{"compound": "HfO2/SiO2 on a (110)-oriented silicon substrate", "system": "O atom (bonded to 1 Si at 1.63 Å and 2 Hf at 2.10 to 2.40 Å; 2.3 Å from the defect's centre; 0.3 Å into the amorphous HfO2 from the SiO2/HfO2 interface nearest the channel's upper face) at an O vacancy (charge 0; 0.9 Å into the amorphous HfO2 from the SiO2/HfO2 interface nearest the channel's upper face) in a stack", "method": "r2SCAN ΔSCF on HSE06 geometries", "remark": "atoms' shifts narrowly missed their lab check; one small model of the interface", "XPS binding-energy shift of O 1s from the same atom's defect-free value [eV]": 0.35}
{"compound": "amorphous ternary oxide containing indium and zinc in a mole ratio of 2 to 1", "system": "O atom (of a hydroxyl; neighbours In at 2.25 Å (which has 6 O), In at 2.29 Å (6 O), In at 2.30 Å (6 O); H at 0.983 Å; 0.98 Å from the defect) at interstitial H (charge +1; as a hydroxyl; nearest metals Zn at 2.4 Å, In at 2.5 Å, In at 2.6 Å, In at 2.7 Å and Zn at 2.8 Å)", "method": "LAK ΔSCF on r2SCAN geometries", "remark": "a learned potential made the glass; without the cell's charged background, about 0.2 eV higher per unit of positive charge", "O 1s core-level binding energy shift relative to the O average in the defect-free film [eV]": 1.93}
{"compound": "beta-Ga2O3", "space_group": "C2/m, no. 12", "system": "interstitial oxygen paired with hafnium on the gallium site, charge +1, on the Ga site with 6 O at 1.94 to 2.07 Å and the O site with 3 Ga at 1.84 to 1.94 Å, atom: O with 1 O at 1.54 Å, 1 Ga at 2.05 Å and 1 Hf at 2.12 Å, part of the defect", "method": "PBEsol ΔSCF on r2SCAN geometries", "remark": "such values missed their lab check; less sure, as charge may have moved towards the hole", "O 1s BE shift referenced to the mean over O sites in the pristine host [eV]": 1.71}
{"compound": "a-Hf0.5Zr0.5O2 on a-SiO2", "system": "O atom (bonded to 3 Zr at 2.06 to 2.16 Å; 2.2 Å from the defect's centre; 5.6 Å into the amorphous Hf0.5Zr0.5O2 from the interface) at interstitial H (charge +1; 4.6 Å into the amorphous Hf0.5Zr0.5O2 from the interface) in a stack", "method": "PBEsol ΔSCF on HSE06 geometries", "remark": "atoms' shifts narrowly missed their lab check; one small model of the interface", "XPS binding-energy shift of O 1s from the same atom's defect-free value [eV]": 0.20, "O 1s initial-state shift referenced to the same atom without the defect [eV]": 0.25, "contribution of final-state screening to the oxygen 1s XPS shift compared with the same atom without the defect [eV]": -0.05}
{"compound": "rutile GeO2", "space_group": "P42/mnm", "system": "As on Ge's site next to As on Ge's site, charge 0, atom: O with 2 As at 1.77 to 2.14 Å and 1 Ge at 1.89 Å, 1.8 Å from the defect", "method": "r2SCAN ΔSCF", "remark": "such values missed their lab check", "ΔE_B(O 1s) relative to the perfect crystal [eV]": -0.47, "initial-state term of ΔE_B(O 1s) (defective minus perfect crystal) [eV]": -0.15, "final-state relaxation contribution to the O 1s BE shift from the perfect-lattice value [eV]": -0.32}
{"compound": "amorphous ternary oxide containing indium and gallium in a mole ratio of 1 to 5", "system": "O atom (neighbours Ga at 1.87 Å (which has 4 O), Ga at 1.90 Å (4 O), Ga at 2.03 Å (3 O); 2.57 Å from the defect) at an O vacancy holding one H (charge -1; as H on metal; the missing O was bonded to 1 In and 2 Ga; nearest metals In at 1.9 Å, Ga at 2.0 Å, Ga at 2.8 Å, Ga at 3.5 Å and Ga at 3.6 Å)", "method": "HSE06 ΔSCF on r2SCAN geometries", "remark": "not checked against measurements; a learned potential made the glass; it may ionize in a larger cell; metals trap two of the electrons, and in HSE06 such forms are almost never as stable as charge +1; without the cell's charged background, about 0.2 eV higher per unit of positive charge", "O 1s core-level binding energy shift relative to the O average in the defect-free film [eV]": -0.50}
{"compound": "α-cristobalite SiO2(101) with 4.9 single silanols per nm²", "system": "O atom (in CH5O3Si; bonded to 2 O) of the adsorbed product of the step O-SiH2Me* + O3 → O-SiHMe(OOOH)* (earlier: SiH3Me binds at O-H and loses H as H2), coverage 0.61 per nm²", "method": "PBEsol ΔSCF on r2SCAN+rVV10 geometries", "remark": "not checked against measurements; the product may have lower forms; less sure, as electrons probably drifted into a level that the hole pulls down", "ΔE_B(O 1s) vs. gaseous O3 (O bonded to 2 O) [eV]": -6.43}
{"compound": "amorphous ZrO2 on amorphous Al2O3", "system": "O atom (bonded to 2 Al at 1.72 to 1.76 Å with an angle of 139°; 5.2 Å from the defect's centre; 5.5 Å into the amorphous Al2O3 from the interface) at an O vacancy (charge 0; 3.0 Å into the amorphous Al2O3 from the interface) in a stack", "method": "PBEsol ΔSCF on HSE06 geometries", "remark": "atoms' shifts narrowly missed their lab check; one small model of the interface", "XPS binding-energy shift of O 1s from the same atom's defect-free value [eV]": 0.42, "O 1s initial-state shift referenced to the same atom without the defect [eV]": 0.44, "contribution of final-state screening to the oxygen 1s XPS shift compared with the same atom without the defect [eV]": -0.02}
{"compound": "amorphous ternary oxide containing gallium and zinc in a mole ratio of 1 to 1", "system": "O atom (of a hydroxyl; neighbours Ga at 1.86 Å (which has 4 O), Zn at 1.95 Å (4 O); H at 0.973 Å; 0.97 Å from the defect) at interstitial H (charge +1; as a hydroxyl; nearest metals Ga at 2.4 Å, Zn at 2.6 Å, Zn at 2.9 Å, Ga at 3.2 Å and Zn at 3.2 Å)", "method": "LAK ΔSCF on r2SCAN geometries", "remark": "a learned potential made the glass; includes a lasting rearrangement of the glass; without the cell's charged background, about 0.2 eV higher per unit of positive charge", "O 1s core-level binding energy shift relative to the O average in the defect-free film [eV]": 1.92}
{"compound": "non-crystalline In–Ga–Zn oxide with [In]:[Ga]:[Zn] = 4:1:1", "system": "O atom (neighbours Ga at 1.83 Å (which has 4 O), In at 2.05 Å (5 O), In at 2.14 Å (5 O); 2.46 Å from the defect) at an O vacancy holding one H (charge +1; as H on metal; the missing O was bonded to 2 In and 1 Ga; nearest metals Ga at 1.7 Å, In at 2.4 Å, In at 2.6 Å, In at 3.3 Å and In at 3.6 Å)", "method": "r2SCAN ΔSCF", "remark": "not checked against measurements; a learned potential made the glass; without the cell's charged background, about 0.2 eV higher per unit of positive charge", "O 1s core-level binding energy shift relative to the O average in the defect-free film [eV]": 0.60}
{"compound": "a-HfO2 on a-In3GaZn2O8", "system": "O atom (bonded to 2 Hf at 2.01 to 2.04 Å and 1 Zn at 2.08 Å; 4.9 Å from the defect's centre; 1.4 Å into the amorphous HfO2 from the interface) at an O vacancy (charge 0; 4.4 Å into the amorphous HfO2 from the interface) in a stack", "method": "HSE06 ΔSCF", "remark": "atoms' shifts narrowly missed their lab check; one small model of the interface", "O 1s XPS peak shift toward higher binding energy from the average position inside the amorphous HfO2 before the defect is introduced [eV]": -0.78}
{"compound": "amorphous ternary oxide containing indium and gallium in a mole ratio of 1 to 2", "system": "O atom (of a hydroxyl; neighbours Ga at 1.94 Å (which has 4 O), Ga at 2.04 Å (6 O), In at 2.46 Å (3 O); H at 0.982 Å; 0.98 Å from the defect) at interstitial H (charge -1; as a hydroxyl; nearest metals Ga at 2.5 Å, Ga at 2.6 Å, In at 2.9 Å, In at 3.1 Å and Ga at 3.3 Å)", "method": "r2SCAN ΔSCF", "remark": "a learned potential made the glass; it may ionize in a larger cell; metals trap two of the electrons, and in HSE06 such forms are almost never as stable as charge +1; without the cell's charged background, about 0.2 eV higher per unit of positive charge", "O 1s core-level binding energy shift relative to the O average in the defect-free film [eV]": 1.52}
{"compound": "SiO2/Si(110) stack", "system": "O atom (bonded to 2 Si at 1.62 to 1.68 Å with an angle of 140°; 2.7 Å from the defect's centre; 0.3 Å into the Si from the interface) at a Si vacancy (charge -2; 2.9 Å into the Si from the interface) in a stack", "method": "HSE06 ΔSCF", "remark": "atoms' shifts narrowly missed their lab check; one small model of the interface", "XPS binding-energy shift of O 1s from the same atom's defect-free value [eV]": -0.70}
{"compound": "monoclinic HfO2(001) between TaC(001) electrodes", "system": "O atom (bonded to 3 Hf at 2.11 to 2.25 Å and 1 Ta at 2.23 Å; 3.8 Å from the defect's centre; 2.2 Å into the monoclinic HfO2(001) from the electrode's outer plane) at an O vacancy (2.1 Å into the monoclinic HfO2(001) from the electrode's outer plane) in a stack", "method": "r2SCAN ΔSCF", "remark": "atoms' shifts narrowly missed their lab check; one small model of the interface; the stack has a lower, rebuilt form; atoms move off their sites", "XPS binding-energy shift of O 1s from the same atom's defect-free value [eV]": 0.62}
{"compound": "non-crystalline In–Ga–Zn oxide with [In]:[Ga]:[Zn] = 5:1:3", "system": "O atom (of a hydroxyl; neighbours Ga at 1.91 Å (which has 5 O), Zn at 2.00 Å (4 O), Zn at 2.10 Å (5 O); H at 1.102 Å; 1.1 Å from the defect) at interstitial H (charge -1; as a hydroxyl; nearest metals Ga at 2.3 Å, Zn at 2.4 Å, In at 2.7 Å, Zn at 2.8 Å and In at 2.9 Å)", "method": "r2SCAN ΔSCF", "remark": "a learned potential made the glass; it may ionize in a larger cell; metals trap two of the electrons, and in HSE06 such forms are almost never as stable as charge +1; includes a lasting rearrangement of the glass; without the cell's charged background, about 0.2 eV higher per unit of positive charge", "O 1s core-level binding energy shift relative to the O average in the defect-free film [eV]": 0.72}
{"compound": "amorphous In2O3", "system": "O atom (neighbours In at 2.10 Å (which has 4 O), In at 2.17 Å (5 O), In at 2.24 Å (6 O), In at 2.41 Å (5 O); 2.57 Å from the defect) at an O vacancy (charge +2; the missing O was bonded to 3 In; nearest metals In at 2.2 Å, In at 2.4 Å, In at 2.6 Å, In at 3.0 Å and In at 3.4 Å)", "method": "HSE06 ΔSCF on r2SCAN geometries", "remark": "not checked against measurements; a learned potential made the glass; without the cell's charged background, about 0.2 eV higher per unit of positive charge", "O 1s core-level binding energy shift relative to the O average in the defect-free film [eV]": 1.27}